Calculated properties

Q: What does hybrid DFT (HSE06) give for a Ga_Sn center in SnSrF6 (space group R-3, no. 148) (1 in 4)?
A: The calculated widest band gap in the vicinity of the Fermi level is 6.738 eV, the calculated energy gap between occupied and unoccupied states is 0.966 eV, the total spin moment per cell is 1 μB and the largest single-site spin moment (m_max) is 0.159 μB.

Q: What does DFT (r2SCAN) give for the (11-20) surface of AcScTeO6 (space group P312) (8.0 Å film)?
A: The calculated band gap Eg is 2.7 eV.

Q: What does DFT (r2SCAN) give for the AlInZr2(100) surface (space group I4/mmm, no. 139) (8.6 Å film)?
A: The WF is 3.8 eV.

Q: What does hybrid DFT (HSE06) give for SnAgPd2 (space group Fm-3m, no. 225)?
A: The DOS near EF (about ±0.4 eV) is 0.311 states/eV per atom, the GH is 27.55 GPa, the modulus of elasticity (Hill average) is 77.54 GPa, the elastic constant C11 is 148.2 GPa, the elastic constant C12 is 134.6 GPa and the elastic constant C44 is 62.87 GPa.

Task: estimate the MACE-MPA-0 (machine-learned potential) result for Zn2Nb8C4AsP (space group Imm2, no. 44).
Answer: formation enthalpy -0.5 eV/atom

Q: What does DFT (r2SCAN) give for a neutral Be vacancy (12-fold site) in Be17Hf2 (space group R-3m) (38-atom cell)?
A: The mean radial shift ⟨Δr⟩ of the defect's first neighbours (negative if inward) is 0.003 Å and the greatest distance moved by any host atom is 0.064 Å.

Q: What does r2SCAN+SOC give for Pt4La3Ge4 (space group Immm, no. 71)?
A: The DOS near EF (about ±0.4 eV) is 0.603 states/eV per atom.

Task: estimate the DD-r2SCANH result for Ga2Ag2SeTe3 (space group C2, no. 5).
Answer: calculated widest band gap in the vicinity of the Fermi level 1.276 eV and calculated energy gap between occupied and unoccupied states 1.276 eV

Q: What does DFT-PBEsol give for Zn2GeSiAs4 (space group I-4, no. 82)?
A: The volume is 22 Å3/atom.

Task: estimate the DFT (LDA) result for Nb3Se2 (space group I4/mmm, no. 139).
Answer: elastic constant C33 61.25 GPa, elastic constant C44 17.83 GPa and ν (Hill average) 0.248

Q: What does HSEsol give for a 2D slab of SnTiZrS6?
A: The ionization energy is 7.1 eV.

Q: What does hybrid DFT (HSE06) give for a (11-20) thin film of InHf4C2Sb (about 8 Å thick (on the ordered crystal's own axes), with Bi for the outermost Sb)?
A: The calculated band gap Eg is 0.0 eV.

Q: What does DFT (r2SCAN) give for a Ni_Pd center in Pd3Ba4 (space group I-43d, no. 220) (1 in 12)?
A: The lattice constant a is 9.790 Å, the ⟨dNN⟩ (dopant site, 4-fold coordination) is 3.134 Å and the per-atom volume change ΔV/V0 is -0.527 %.

Q: What does DFT-PBEsol give for a neutral B vacancy (site 1 of 2) in ScV3B8 (space group P6/mmm) (48-atom cell, from the pure elements)?
A: The formation energy is 2.6 eV.

Task: estimate the r2SCAN+rVV10 result for a 2D slab of Ge8S3Se3Te2 (space group Cm, no. 8) (2 layers) (remark: doubtful).
Answer: electron affinity 3.6 eV

Q: What does PET-OMat-S (machine-learned potential) give for a neutral Sn-on-Ge antisite (site 2 of 6) in Sn2Ge3 (space group Cm) (30-atom cell, Sn-rich)?
A: The formation energy is 0.2 eV.